DFT results

surface reaction SiBrI2* → SiI2* + Br* over ZrSi2(021), Si-terminated, axes c < a < b by harmonic transition-state theory on RPBE//rev-vdW-DF2 => base-10 logarithm of the forward reaction rate constant in s⁻¹ at 200 °C 8.8, base-10 logarithm of the forward reaction rate constant in s⁻¹ at 300 °C 9.5, base-10 logarithm of the forward reaction rate constant in s⁻¹ at 400 °C 10.0, 300 °C reverse rate constant per site at unit coverages, log10(k/s⁻¹) 1.8
non-crystalline Ta3N5, reaction Ta-N + H2 → Ta-H + H-N of one molecule with one Ta-N bond, one site picked for a low TS, d(Ta–N) = 2.2 Å, CN(attacked Ta) = 6 N, CN(leaving N) = 4 Ta, ∠Ta–N–Ta = 96°, 98°, 160° to the bond by r2SCAN+rVV10 (remark: this method missed its lab check on reaction energies; a learned potential made the glass; other bonds change too; the search is unsure in glasses with a metal; the attacked bond doesn't fully break) => G(products) − G(reactants) at 25 °C with each gas at 1 bar 0.49 eV, G(products) − G(reactants) at 400 °C with each gas at 1 bar 1.00 eV, G(products) − G(reactants) at 900 °C with each gas at 1 bar 1.70 eV